Calculated properties

| crystal | space group | case | theory | result |
|---|---|---|---|---|
| Ca5Bi2O2 | P4/mmm | +1.2% biaxial strain in the (001) plane | PBEsol | 50th-percentile optical transition energy 3.465 eV; energy relative to the unstrained structure 2.439 meV atom⁻¹; mean in-plane stress σ∥ (positive = tensile) 1.499 GPa |
| alpha-quartz SiO2 | P3221 | +1.2% shear strain between [11-20] and [0001] | r2SCAN | 50th-percentile optical transition energy 14.30 eV; energy relative to the unstrained structure 0.353 meV atom⁻¹; stress in shear 0.718 GPa |
| AlClS | R3m | uniaxially strained by +0.8% along [112̄0] | rev-vdW-DF2 | 50th-percentile optical transition energy 7.569 eV; energy relative to the unstrained structure 0.326 meV atom⁻¹; stress along the uniaxial loading direction (positive for tension) 0.620 GPa |
| GaNaTe₂ | P4̄m2 | biaxial ε∥ = -1%, (001) plane | r2SCAN | 50th-percentile optical transition energy 4.720 eV; energy relative to the unstrained structure 1.296 meV atom⁻¹; mean in-plane stress σ∥ (positive = tensile) -0.560 GPa |